orthorhombic Sr₂Pt₂GaAl (Ibam); r²SCAN; volume-specific absorption cross-section σ_abs/V of a small sphere in H₂O (400–700 nm) 26 μm²/μm³; volume-specific absorption cross-section σ_abs/V of a small sphere in H₂O (700–1350 nm) 5.0 μm²/μm³
cubic In₅S₈ (F4̄3m); r²SCAN; volume-specific absorption cross-section σ_abs/V of a small sphere in H₂O (400–700 nm) 2.7 μm²/μm³; volume-specific absorption cross-section σ_abs/V of a small sphere in H₂O (700–1350 nm) 2.7 μm²/μm³